Calculated properties

HSE06 hybrid DFT predicts that Zn4AsNBr2 (space group I-4) has a calculated band gap of 2.26 eV.
r2SCAN meta-GGA predicts that barium scandium oxide (Ba₄Sc₃O₁₀) (space group I4/mmm) has an elastic constant (C11) of 204 GPa, an elastic constant (C12) of 62.7 GPa, an elastic constant (C13) of 68.1 GPa, an elastic constant (C33) of 195 GPa, an elastic constant (C44) of 33.0 GPa and an elastic constant (C66) of 47.3 GPa.
r2SCAN meta-GGA gives intermetallic WMo₂Cr (space group P4mm) a states at Fermi level with spin-orbit coupling of 0.46 per eV per atom.
r2SCAN meta-GGA predicts that intermetallic MnFeSn₄ (space group I4/mcm) has a largest spin moment within a sphere of 3.83 μB and a best other order less best altermagnet of -20 meV per magnetic atom.
r²SCAN+rVV10 gives Ag₂HgSnTe₂S₂ (space group C2) a field gradient Vzz (S) of 10.4 ×10²¹ V/m², a field gradient's asymmetry (S) of 0.75, a quadrupole coupling size (S) of 17.5 MHz and a highest NQR line (S) of 9.54 MHz.
r2SCAN meta-GGA predicts that yttrium copper platinum oxide (YCu₃Pt₄O₁₂) (space group Im3̄) has a shear modulus of 51.5 GPa, a Young's modulus of 144 GPa, a Poisson ratio of 0.39, a density of 9.69 g/cm³, a hydrostatic bulk modulus of 225 GPa and a universal anisotropy index of 0.19.
r2SCAN meta-GGA gives thallium magnesium fluoride (Tl₂MgF₄) (space group I4/mmm) a field gradient Vzz (Tl) of 3.58 ×10²¹ V/m², a field gradient's asymmetry (Tl) of 0.00, a field gradient Vzz (Mg) of -0.71 ×10²¹ V/m², a field gradient's asymmetry (Mg) of 0.00, a quadrupole coupling size (Mg) of 3.39 MHz and a highest NQR line (Mg) of 1.02 MHz.
r2SCAN meta-GGA predicts that intermetallic ErGa (space group Cmcm) (remark: 4f moments left out) has a log moment slope with log volume of -0.38 and a hydrostatic bulk modulus of 76.6 GPa.
r2SCAN meta-GGA predicts that YMgRhSi2 (space group C2/m) has a formation energy of -0.74 eV/atom.
r²SCAN+rVV10 gives C6H8Cl2N4S2 (space group P21/c) an elastic constant (C11) of 28.6 GPa, an elastic constant (C12) of 14.0 GPa, an elastic constant (C13) of 19.2 GPa, an elastic constant (C22) of 33.1 GPa, an elastic constant (C23) of 11.1 GPa and an elastic constant (C33) of 24.2 GPa.
r²SCAN+rVV10 gives TlGeON (space group Pca2₁) a field gradient Vzz (Tl) of -12.1 ×10²¹ V/m², a field gradient's asymmetry (Tl) of 0.98, a field gradient Vzz (Ge) of -5.49 ×10²¹ V/m², a field gradient's asymmetry (Ge) of 0.37, a quadrupole coupling size (Ge) of 26.0 MHz and a highest NQR line (Ge) of 4.29 MHz.
r2SCAN meta-GGA predicts that nickel indium carbide (Ni₆In₂C) (space group Fm3̄m) has a bulk modulus of 180 GPa.
r2SCAN meta-GGA gives barium gold gallium germanide (BaAuGaGe₂) (space group I4̄m2) an interband ε2 (0.5 eV) of 69, an interband ε2 (0.75 eV) of 39, an interband ε2 (1 eV) of 19, an interband ε2 (1.25 eV) of 24, an interband ε2 (1.5 eV) of 23 and an interband ε2 (2 eV) of 24.
r2SCAN meta-GGA gives cesium lithium copper fluoride (Cs₂LiCuF₆) (space group P3̄m1) a quadrupole coupling size (Li) of 0.092 MHz, a highest NQR line (Li) of 0.046 MHz, a field gradient Vzz (Cu) of 0.193 ×10²¹ V/m², a field gradient's asymmetry (Cu) of 0.00, a quadrupole coupling size (Cu) of 1.03 MHz and a highest NQR line (Cu) of 0.513 MHz.
r²SCAN shifted to the HSE06 gap predicts that potassium magnesium plutonium sulfide (K₂MgPuS₄) (space group P2/m) has a calculated onset above band gap of 0.13 eV, an onset of direct absorption at 10 per μm of 2.89 eV, a direct absorption at 589 nm of 7.8 per μm and an efficiency of an ideal solar cell 0.5 μm thick by direct absorption of 24.6 %.
r2SCAN meta-GGA gives La8IrCu2 (space group C2/m) a field gradient Vzz (Cu) of -2.25 ×10²¹ V/m², a field gradient's asymmetry (Cu) of 0.55, a quadrupole coupling size (Cu) of 12.0 MHz and a highest NQR line (Cu) of 6.27 MHz.